Computed values

trigonally bonded (sp²) a-BN, reaction B-N + H2S → B-SH + H-N of one molecule with one B-N bond, at one 1.48 Å bond picked for a low transition state and for a low product, with the attacked B bonded to 3 N, and the leaving N to 3 B at angles of 102° and 143° to the bond, in the product; r²SCAN+rVV10 (remark: the glass is a bond-switching model; other bonds change too); d(B–N) between the attacked and leaving atoms: 3.40 Å; separation between the B under attack and the incoming molecule's S: 1.82 Å; S(molecule)–H(transferred) distance: 3.63 Å; interatomic distance between the departing N and the migrating H: 1.02 Å